DFT results

Q: What does rev-vdW-DF2 give for an ordered monolayer of the amine C6H7N (R-NH2 → RNH2*, R = phenyl) on adsorbate-free Cu₂O(111) (3-molecule cell, 4.84 molecules/nm²) (remark: this kind of calculation missed its lab check; such tilts were far too large; a non-stoichiometric surface may be more stable; not every molecule is bonded to the surface; includes a rearrangement of the surface)?
A: The average tilt of the tails away from the perpendicular to the surface is 27.3 °.

Task: estimate the rev-vdW-DF2 result for an ordered monolayer of the phosphonic acid C12H11O3P (R-PO(OH)2 → RPO3H* + H*, R = biphenyl-4-yl, H* on a surface anion) on bare (101)-oriented anatase TiO₂ substrate (2-molecule cell, 3.45 molecules/nm²) (remark: this kind of calculation missed its lab check; such tilts were far too large).
Answer: average tilt of the tails away from the perpendicular to the surface 37 °

Q: What does rev-vdW-DF2 give for an ordered monolayer of the thiol C12H23F3S (R-SH → RS* + H*, R = 12,12,12-trifluorododecyl, H* on a surface anion) on clean (0001) facet of α-phase Al₂O₃ (3-molecule cell, 3.83 molecules/nm²) (remark: this kind of calculation missed its lab check; such tilts were far too large; includes a rearrangement of the surface; a surface atom has sunk, which raises the work function, and another form may be as low)?
A: The average tilt of the tails away from the perpendicular to the surface is 47.7 °.

Q: What does rev-vdW-DF2 give for an ordered monolayer of the thiol C4H10S (R-SH → RS* + ½ H2, R = butyl) on clean Ni(111) (2-molecule cell, 5.5 molecules/nm²) (remark: this kind of calculation missed its lab check; such tilts were far too large)?
A: The average tilt of the tails away from the perpendicular to the surface is 22 °.

Task: estimate the rev-vdW-DF2 result for an ordered monolayer of the phosphonic acid C18H39O3P (R-PO(OH)2 → RPO3H* + ½ H2, R = octadecyl) on clean Cu(100) (2-molecule cell, 5.26 molecules/nm²) (remark: this kind of calculation missed its lab check; such tilts were far too large; a proton has passed between the heads, so the equation gives their average form).
Answer: average tilt of the tails away from the perpendicular to the surface 26 °

Q: What does rev-vdW-DF2 give for an ordered monolayer of the carboxylic acid C9H18O2 (R-COOH → RCOO* + ½ H2, R = octyl) on bare Mo(110) (4.09 molecules per nm², 2 per cell) (remark: this kind of calculation missed its lab check; such tilts were far too large; a carboxylate has bent over, and binds through its carbon too)?
A: The average tilt of the tails away from the perpendicular to the surface is 46 °.

Task: estimate the rev-vdW-DF2 result for an ordered monolayer of the aminosilane C12H29NSi (O-H* + R-SiMe2(NMe2) → O-SiMe2R* + HNMe2, R = octyl) on hydroxylated α-cristobalite SiO₂(101) with 4.9 OH/nm² as single silanols (2-molecule cell, 2.45 molecules/nm²) (remark: this kind of calculation missed its lab check; such tilts were far too large).
Answer: average tilt of the tails away from the perpendicular to the surface 61.5 °

Task: estimate the rev-vdW-DF2 result for an ordered monolayer of the carboxylic acid C19H38O2 (R-COOH → RCOO* + ½ H2, R = octadecyl) on clean Ag(111) (2-molecule cell, 5.56 molecules/nm²) (remark: this kind of calculation missed its lab check; such tilts were far too large).
Answer: average tilt of the tails away from the perpendicular to the surface 24.5 °

Task: estimate the rev-vdW-DF2 result for an ordered monolayer of the sulfonic acid C8H18O3S (R-SO3H → RSO3* + H*, R = octyl, H* on a surface anion) on pristine (001) facet of monoclinic-phase WO₃ (2-molecule cell, 3.69 molecules/nm²) (remark: this kind of calculation missed its lab check; such tilts were far too large).
Answer: average tilt of the tails away from the perpendicular to the surface 45.5 °

Q: What does rev-vdW-DF2 give for an ordered monolayer of the thiol C7H8S (R-SH → RS* + H*, R = benzyl, H* on a surface anion) on pristine (1̄11) facet of monoclinic-phase HfO₂ (2-molecule cell, 4.58 molecules/nm²) (remark: this kind of calculation missed its lab check; such tilts were far too large; protons moved, so the layer isn't quite the equation's product)?
A: The average tilt of the tails away from the perpendicular to the surface is 12.5 °.

Q: What does rev-vdW-DF2 give for an ordered monolayer of the thiol C11H24S (R-SH → RS* + ½ H2, R = undecyl) on clean Au(111) (2-molecule cell, 5.49 molecules/nm²) (remark: this kind of calculation missed its lab check; without the metal adatoms that real thiolates bind; such tilts were far too large; without the herringbone reconstruction)?
A: The average tilt of the tails away from the perpendicular to the surface is 26 °.

Task: estimate the rev-vdW-DF2 result for an ordered monolayer of the thiol C8H18S (R-SH → RS* + ½ H2, R = octyl) on clean Ru(0001) (2-molecule cell, 4.54 molecules/nm²) (remark: this kind of calculation missed its lab check; such tilts were far too large).
Answer: average tilt of the tails away from the perpendicular to the surface 37 °

Task: estimate the rev-vdW-DF2 result for an ordered monolayer of the thiol C11H22S (R-SH → RS* + ½ H2, R = undec-10-enyl) on bare W(110) (4.04 molecules per nm², 2 per cell) (remark: this kind of calculation missed its lab check; such tilts were far too large).
Answer: average tilt of the tails away from the perpendicular to the surface 45 °

Task: estimate the rev-vdW-DF2 result for an ordered monolayer of the thiol C4H10S (R-SH → RS* + ½ H2, R = butyl) on clean Co(0001) (2-molecule cell, 5.44 molecules/nm²) (remark: this kind of calculation missed its lab check; such tilts were far too large).
Answer: average tilt of the tails away from the perpendicular to the surface 22.5 °

Q: What does rev-vdW-DF2 give for an ordered monolayer of the thiol C18H38S (R-SH → RS* + ½ H2, R = octadecyl) on adsorbate-free TiN(100) (2-molecule cell, 3.2 molecules/nm²) (remark: this kind of calculation missed its lab check; such tilts were far too large)?
A: The average tilt of the tails away from the perpendicular to the surface is 56.5 °.

Q: What does rev-vdW-DF2 give for an ordered monolayer of the thiol C8H18S (R-SH → RS* + H*, R = octyl, H* on a surface anion) on bare rutile SnO2(110) (3.11 molecules per nm², 2 per cell) (remark: this kind of calculation missed its lab check; sensitive to the slab's thickness; such tilts were far too large)?
A: The average tilt of the tails away from the perpendicular to the surface is 56.5 °.